1. Sb3Al5PAs7 [Pm]: MACE-MPA-0 (machine-learned potential) atomic volume 25.7 Å3/atom
2. InAlPAs [P3m1]: DFT-r2SCAN bulk modulus K 72 GPa
3. Pd6AgAl2 [Fmmm]: MACE-MPA-0 (machine-learned potential) heat of formation -0.54 eV atom⁻¹
4. Hg2SeTe [Cm]: DFT (LDA) calculated band gap 0.00 eV
5. Sn3Sb [I-42d]: AM05 heat of formation 0.00 eV atom⁻¹
6. FrK2Au3Sb2 [R-3m]: DFT-HSE06 calculated direct gap E_g,dir 1.479 eV
7. In3GaTe4, freestanding sheet, uniaxial strain of +1.5% parallel to the shortest primitive vector: rSCAN ionization potential (IP) 5.66 eV
8. Nb6AgPd3 [Amm2]: DFT-PBEsol Debye temperature (elastic) 330.9 K
9. B19 WIr: DFT (LDA) density of states N(E) averaged over approximately E_F ± 0.2 eV 0.570 states/eV per atom, average v_F 5.708 10⁵ m/s
10. Al2PAs [P1]: DFT-r2SCAN atomic volume 21.6 Å3/atom
11. SrCaMg4Al4N8 [P1], (001) plane strained biaxially by +2.25%: r²SCANh calculated direct gap E_g,dir 3.587 eV
12. VS2 [P4_2/mnm]: DFT-r2SCAN atomic volume 17.3 Å3/atom